formula  space group  method  result
Ti4FeZn3  P4/mmm, #123  DFT-r2SCAN  mean atomic volume 14.9 A^3/atom
MgCdZn2S4  I-42m, #121  DFT-r2SCAN  electron DOS effective mass 0.22 mₑ; effective conduction band density of states (300 K) 2.5e+18 cm⁻³; E_CB2 − E_CB1 1.24 eV; effective mass of holes 1.0 mₑ; m*_DOS,h 2.4 mₑ; effective density of states in the valence band at 300 K 9.1e+19 cm⁻³
RbMnTiSe3  P21/m, #11  r2SCAN+rVV10  me* along a 0.46 mₑ; effective mass of electrons along the crystallographic b axis 6.1 mₑ; me* (⊥ ab) 28 mₑ
TaVO4  C2/m, #12  r2SCAN+U  hole effective mass along the c axis 9.2 mₑ; effective hole mass parallel to b 21 mₑ; mh* (⊥ bc plane) 49 mₑ
C14H14MnN2O5S2  C2/c, #15  r2SCAN+rVV10  minimum H–O interatomic distance 0.98 Å; minimum H–C interatomic distance 1.08 Å; minimum C–O interatomic distance 1.26 Å; minimum N–C interatomic distance 1.34 Å; nearest-neighbour spacing d(C–C) 1.38 Å; minimum C–S interatomic distance 1.74 Å
Ba3ScP3  Pnma  r2SCAN+rVV10  average Ba Bader charge 1.32 e; average Sc Bader charge 1.64 e; average P Bader charge -1.86 e
Y2Au2In3  C2/m  DFT-r2SCAN  Vzz(Y) 2.08 ×10²¹ V/m²; electric field gradient asymmetry η at the yttrium nucleus 0.55
C12H14Cl2N2Pd  P-1  r2SCAN+rVV10  average N Bader charge -1.27 e; average H Bader charge 0.08 e; average Pd Bader charge 0.73 e; average C Bader charge 0.15 e; average Cl Bader charge -0.57 e
C8H16O5Sn  C2/c, #15  r2SCAN+rVV10 shifted to the HSE06 gap  refractive index extrapolated to infinite wavelength 1.62; ε∞ 2.63; real part of the complex refractive index at 589 nm 1.64; Δn(λ → ∞) 0.085; 589 nm birefringence 0.093; Vd 48
TiNb2Mo3  Cmmm, #65  DFT-r2SCAN  shear modulus 44.5 GPa; tensile modulus 125 GPa; Poisson's ratio 0.40; theoretical density 8.82 g/cc; modulus of hydrostatic compression 207 GPa; universal anisotropy index A^U 1.4
ScW3B4  Pmm2  DFT-r2SCAN  Sc 3d PDOS at EF (states/eV/Sc atom) 0.30; W 5d PDOS at EF (states/eV/W atom) 0.37; B 2p PDOS at EF (states/eV/B atom) 0.056
In2S3  Cc, #9  r2SCAN+SOC  magnitude of the valence-band spin splitting 0.00 meV; spin-splitting energy ΔE (CB) 0.00 meV
NH4OsCl6  P-1, #2  r2SCAN+rVV10  3p orbital population per Cl atom (occupied states) 5.3; chlorine 3p band centre (filled states only, valence band top at zero) -2.21 eV
Te3Se  P4/mmm, #123  r2SCAN+rVV10  5s orbital population per Te atom (occupied states) 1.9; occupied Te 5s band center relative to the Fermi level -11.67 eV; 5p orbital population per Te atom (occupied states) 3.9; occupied Te 5p band center relative to the Fermi level -3.52 eV; 4p orbital population per Se atom (occupied states) 4.2; occupied Se 4p band center relative to the Fermi level -3.41 eV
glaserite-type K3TmV2O8  -  DFT-r2SCAN  mh (∥ ab) 3.1 mₑ; hole effective mass along the c axis 3.5 mₑ
MgAgGa4  P2/m, #10  DFT-r2SCAN  minimum Ag–Ga interatomic distance 2.81 Å; nearest-neighbour spacing d(Ga–Ga) 2.84 Å; minimum Mg–Ga interatomic distance 2.93 Å
Sr2PdGa3Sn4  P-4m2, #115  DFT-r2SCAN  electronic DOS at the Fermi energy 0.40 per eV per atom
AgNb3S6  P63/mcm  DFT-r2SCAN  R(450 nm) 41 %; R(550 nm) 34 %; R(633 nm) 28 %; R(650 nm) 28 %
TlInCl2  P4mm, #99  r2SCAN+rVV10  minimum In–Cl interatomic distance 2.73 Å; minimum Tl–Cl interatomic distance 3.04 Å
Ba3AgNb2O9  C2/m, #12  DFT-r2SCAN  Vzz(Ag) -11.4 ×10²¹ V/m²; electric field gradient asymmetry η at the silver nucleus 0.11; Vzz(Nb) -2.22 ×10²¹ V/m²; electric field gradient asymmetry η at the niobium nucleus 0.78; magnitude of the Nb quadrupole coupling constant 17.1 MHz; highest Nb NQR frequency 2.71 MHz
FePd5P  P4/mmm, #123  DFT-r2SCAN  average Fe Bader charge 0.85 e; average Pd Bader charge -0.18 e; average P Bader charge 0.06 e
Ba6W2ON6  R-3, #148  DFT-r2SCAN  linear pressure coefficient of Eg 1.8 meV/GPa; calculated slope of Eg versus the natural logarithm of volume -0.09 eV; calculated hydrostatic deformation potential of the lowest direct gap (dE/d ln V) 0.08 eV; modulus of hydrostatic compression 53.5 GPa
Ba2AgIn4Sn3  P-4m2, #115  DFT-r2SCAN  plasma frequency 3.13 eV; RMS Fermi velocity 5.24 ×10⁵ m/s; λ × ρ0 31.9 ×10⁻¹⁶ Ω m²; plasma frequency along the direction where it is lowest 1.22 eV; largest principal plasma frequency 3.74 eV; best-axis ρλ 23.5 ×10⁻¹⁶ Ω m²
V2Al3  P4/m  DFT-r2SCAN  electronic DOS at the Fermi energy 0.65 per eV per atom